| Compound | Space group | Functional | States at the Fermi level [per eV per atom] |
|---|---|---|---|
| PdPtCuAl | #216 | r2SCAN meta-GGA | 0.37 |
| Sc6Ge2PS3 | #12 | r2SCAN meta-GGA | 0.20 |
| Ti4W2C3P3 | C2/c | r2SCAN meta-GGA | 0.32 |
| Ca6P3O | Cmc21 | r2SCAN+rVV10 | 0.30 |
| Na4Pu3HfTe8 | R-3m | r2SCAN+rVV10 | 0.53 |
| Ba2NiBi5 | #107 | r2SCAN+rVV10 | 0.46 |
| NiMnTe3 | #148 | r2SCAN meta-GGA | 0.61 |
| Ti6RhGa | Amm2 | r2SCAN meta-GGA | 0.71 |
| Ag6Zn3Al | #11 | r2SCAN meta-GGA | 0.25 |
| Mg2Ag7InSb2 | #65 | r2SCAN meta-GGA | 0.20 |
| ordered BaPd3In0.5Al0.5 | #12 | r2SCAN meta-GGA | 0.28 |
| LaRhCu | #187 | r2SCAN meta-GGA | 0.56 |
| RhPt8Ga6 | R-3 | r2SCAN meta-GGA | 0.37 |
| ZnF3 | #221 | r2SCAN meta-GGA | 0.37 |
| La2Ir3PtGe4 | #115 | r2SCAN meta-GGA | 0.48 |
| Ti4Nb2C3Sb3 | #15 | r2SCAN meta-GGA | 0.52 |
| CrPd2Pt | I-4m2 | r2SCAN meta-GGA | 0.88 |
| La5Cu2Ga3Al15 | #107 | r2SCAN meta-GGA | 0.47 |
| LaMgPd2In4 | #38 | r2SCAN meta-GGA | 0.40 |
| CrRh5Zn4 | #123 | r2SCAN meta-GGA | 0.53 |
| Fe2Co5SiB2 | P4/mbm | r2SCAN meta-GGA | 0.27 |
| MgIr3Al2 | #123 | r2SCAN meta-GGA | 0.17 |
| Ti4TaAl5 | #123 | r2SCAN meta-GGA | 0.70 |
| Mn2Ni5Ge | Pbam | r2SCAN meta-GGA | 0.37 |